| formula | space group | theory | result |
|---|---|---|---|
| HfMn2Pd8 | C2/m, #12 | DFT-r2SCAN | mean Bader basin volume (Hf) 12.2 Å³; mean Bader basin volume (Mn) 11.4 Å³; mean Bader basin volume (Pd) 16.7 Å³ |
| GdBi3Cr4O12 | Pm, #6 | r²SCAN+U | mean Bader basin volume (Gd) 13.9 Å³; mean Bader basin volume (Bi) 16.1 Å³; mean Bader basin volume (Cr) 7.5 Å³; mean Bader basin volume (O) 11.5 Å³ |
| Cs2TcBr5F | I4mm | r²SCAN+rVV10 | mean Bader basin volume (Cs) 37.5 Å³; mean Bader basin volume (Tc) 13.2 Å³; mean Bader basin volume (Br) 35.9 Å³; mean Bader basin volume (F) 19.2 Å³ |
| Zr3AuZn2 | P4/mmm, #123 | DFT-r2SCAN | mean Bader basin volume (Zr) 16.3 Å³; mean Bader basin volume (Au) 24.9 Å³; mean Bader basin volume (Zn) 19.7 Å³ |
| CaY3Ag2 | Pmc2_1, #26 | DFT-r2SCAN | mean Bader basin volume (Ca) 16.4 Å³; mean Bader basin volume (Y) 21.2 Å³; mean Bader basin volume (Ag) 43.6 Å³ |
| Sc4BiSb3 | I4/mmm, #139 | r²SCAN+rVV10 | mean Bader basin volume (Sc) 12.3 Å³; mean Bader basin volume (Bi) 39.1 Å³; mean Bader basin volume (Sb) 38.7 Å³ |
| Ca4SnP | P4/mmm, #123 | DFT-r2SCAN | mean Bader basin volume (Ca) 17.1 Å³; mean Bader basin volume (Sn) 66.8 Å³; mean Bader basin volume (P) 49.7 Å³ |
| famatinite-type Cu3SbSe4 | - | DFT-r2SCAN | mean Bader basin volume (Cu) 15.1 Å³; mean Bader basin volume (Sb) 24.5 Å³; mean Bader basin volume (Se) 27.8 Å³ |
| Ba2CaUO6 | P2_1/c, #14 | DFT-r2SCAN | mean Bader basin volume (Ba) 24.0 Å³; mean Bader basin volume (Ca) 11.4 Å³; mean Bader basin volume (U) 13.8 Å³; mean Bader basin volume (O) 15.1 Å³ |
| Zr2Ni2InBi | I-42d, #122 | DFT-r2SCAN | mean Bader basin volume (Zr) 15.6 Å³; mean Bader basin volume (Ni) 17.6 Å³; mean Bader basin volume (In) 23.3 Å³; mean Bader basin volume (Bi) 27.9 Å³ |
| PbCd(CO3)2 | R-3, #148 | DFT-r2SCAN | mean Bader basin volume (Pb) 21.7 Å³; mean Bader basin volume (Cd) 14.3 Å³; mean Bader basin volume (C) 3.4 Å³; mean Bader basin volume (O) 14.6 Å³ |
| Fr2LiTaSe4 | Fddd, #70 | r²SCAN+rVV10 | mean Bader basin volume (Fr) 45.1 Å³; mean Bader basin volume (Li) 3.6 Å³; mean Bader basin volume (Ta) 16.1 Å³; mean Bader basin volume (Se) 43.3 Å³ |
| CrNi15Sb4 | P4/mmm, #123 | DFT-r2SCAN | mean Bader basin volume (Cr) 10.0 Å³; mean Bader basin volume (Ni) 11.4 Å³; mean Bader basin volume (Sb) 16.1 Å³ |
| Mg11Co2 | I-43m | DFT-r2SCAN | mean Bader basin volume (Mg) 10.7 Å³; mean Bader basin volume (Co) 67.4 Å³ |
| Pt2CoGa | I4/mmm, #139 | DFT-r2SCAN | mean Bader basin volume (Pt) 17.6 Å³; mean Bader basin volume (Co) 10.2 Å³; mean Bader basin volume (Ga) 10.4 Å³ |
| Ba2VSe5 | Cm, #8 | r²SCAN+rVV10 | mean Bader basin volume (Ba) 27.9 Å³; mean Bader basin volume (V) 10.3 Å³; mean Bader basin volume (Se) 33.7 Å³ |
| Pd3Pt4Zn | C2/m | DFT-r2SCAN | mean Bader basin volume (Pd) 14.5 Å³; mean Bader basin volume (Pt) 16.3 Å³; mean Bader basin volume (Zn) 10.5 Å³ |
| Sr2MnTaO6 | C2/m, #12 | r²SCAN+U | mean Bader basin volume (Sr) 15.8 Å³; mean Bader basin volume (Mn) 7.6 Å³; mean Bader basin volume (Ta) 8.8 Å³; mean Bader basin volume (O) 12.9 Å³ |
| C10H14Cd2Cl4CuN4O8 | P-1, #2 | r²SCAN+rVV10 | mean Bader basin volume (Cu) 9.5 Å³; mean Bader basin volume (Cd) 15.6 Å³; mean Bader basin volume (C) 8.4 Å³; mean Bader basin volume (O) 17.3 Å³; mean Bader basin volume (N) 13.3 Å³; mean Bader basin volume (H) 3.5 Å³ |
| C11H13CrNO5S | P-1, #2 | r²SCAN+rVV10 | mean Bader basin volume (N) 13.4 Å³; mean Bader basin volume (H) 6.0 Å³; mean Bader basin volume (Cr) 8.3 Å³; mean Bader basin volume (C) 9.9 Å³; mean Bader basin volume (O) 18.1 Å³; mean Bader basin volume (S) 20.4 Å³ |
| Ce2TeS2 | P-3m1 | r²SCAN+rVV10 | mean Bader basin volume (Ce) 21.4 Å³; mean Bader basin volume (Te) 44.1 Å³; mean Bader basin volume (S) 29.5 Å³ |
| CaMoO4 | C2/m, #12 | DFT-r2SCAN | mean Bader basin volume (Ca) 12.2 Å³; mean Bader basin volume (Mo) 11.3 Å³; mean Bader basin volume (O) 18.8 Å³ |
| SrWON2 | P2_1/c, #14 | DFT-r2SCAN | mean Bader basin volume (Sr) 15.6 Å³; mean Bader basin volume (W) 9.7 Å³; mean Bader basin volume (O) 12.4 Å³; mean Bader basin volume (N) 13.4 Å³ |
| DyHoO2Te | P2_1/m, #11 | DFT-r2SCAN | mean Bader basin volume (Dy) 15.0 Å³; mean Bader basin volume (Ho) 14.7 Å³; mean Bader basin volume (O) 13.6 Å³; mean Bader basin volume (Te) 43.3 Å³ |
| Sc4In3Ge | Pmm2, #25 | DFT-r2SCAN | mean Bader basin volume (Sc) 13.4 Å³; mean Bader basin volume (In) 32.9 Å³; mean Bader basin volume (Ge) 31.0 Å³ |
| Ti3VO8 | C222, #21 | r²SCAN+U | mean Bader basin volume (Ti) 6.9 Å³; mean Bader basin volume (V) 6.9 Å³; mean Bader basin volume (O) 13.7 Å³ |
| Li2PdO2 | Immm, #71 | DFT-r2SCAN | mean Bader basin volume (Li) 3.0 Å³; mean Bader basin volume (Pd) 18.9 Å³; mean Bader basin volume (O) 13.3 Å³ |
| CsSnSbSe3 | P2_1/m, #11 | r²SCAN+rVV10 | mean Bader basin volume (Cs) 38.6 Å³; mean Bader basin volume (Sn) 25.0 Å³; mean Bader basin volume (Sb) 22.0 Å³; mean Bader basin volume (Se) 36.8 Å³ |
| Sc2Cr3Si4 | P21/c | DFT-r2SCAN | mean Bader basin volume (Sc) 10.4 Å³; mean Bader basin volume (Cr) 11.7 Å³; mean Bader basin volume (Si) 17.8 Å³ |
| Ca6Sn2O | P-3m1, #164 | DFT-r2SCAN | mean Bader basin volume (Ca) 16.2 Å³; mean Bader basin volume (Sn) 57.6 Å³; mean Bader basin volume (O) 15.8 Å³ |
| C9H8S3 | P2_12_12_1, #19 | r²SCAN+rVV10 | mean Bader basin volume (C) 10.3 Å³; mean Bader basin volume (H) 6.3 Å³; mean Bader basin volume (S) 26.7 Å³ |
| Na2Tl2CoF6 | C2/m, #12 | r²SCAN+U | mean Bader basin volume (Na) 8.1 Å³; mean Bader basin volume (Tl) 27.3 Å³; mean Bader basin volume (Co) 9.3 Å³; mean Bader basin volume (F) 15.6 Å³ |